Computed values

When ZnGa2Se4 (zinc gallium selenide) (#227) is calculated with PBEsol, the polycrystalline longitudinal sound velocity is 4.319 km s⁻¹, the aggregate shear-wave velocity VS is 2.178 km s⁻¹ and the Debye temperature ΘD from the average sound velocity is 261.1 K.
We ran PET-OMat-S (machine-learned potential) on VMnFeAl (#216) and found that its polycrystalline longitudinal sound velocity is 7.013 km s⁻¹, its aggregate shear-wave velocity VS is 3.974 km s⁻¹ and its Debye temperature ΘD from the average sound velocity is 575.8 K.
When Cu2AgAuGa4O8 (#12) is calculated with PBEsol, the polycrystalline longitudinal sound velocity is 5.662 km s⁻¹, the aggregate shear-wave velocity VS is 2.801 km s⁻¹ and the Debye temperature ΘD from the average sound velocity is 415.9 K.
We ran r2SCAN on spinel cadmium aluminate and found that its polycrystalline longitudinal sound velocity is 7.541 km s⁻¹, its aggregate shear-wave velocity VS is 3.757 km s⁻¹ and its Debye temperature ΘD from the average sound velocity is 572.6 K.